Simulation summary

Within SevenNet-l3i5 (machine-learned potential), Co4WTa (P-3m1) is found to have a mean atomic volume of 12.4 Å³ per atom.
Within r2SCAN+D3(BJ), Rh6Mg2C (Fm-3m) is found to have a mean atomic volume of 13.3 Å³ per atom.
Al2Ru4Sc3Lu3 (I4/mmm) was studied in DFT-r2SCAN, where its mean atomic volume equals 18.5 Å³ per atom.
Within PET-MAD-S 1.6 (machine-learned potential), Ga8InZn6 (R-3) is found to have a mean atomic volume of 17.6 Å³ per atom.
Within DFT-PBEsol, Cu5Au4Ni (P4/mmm) is found to have a mean atomic volume of 13.5 Å³ per atom.
Pd8TeS (P-4) was studied in rSCAN, where its mean atomic volume equals 16.0 Å³ per atom.
TaCoCuAl (F-43m) was studied in DFT-r2SCAN, where its mean atomic volume equals 13.2 Å³ per atom.
Within PET-MAD-S 1.6 (machine-learned potential), IrRh3 (I4/mmm) is found to have a mean atomic volume of 13.8 Å³ per atom.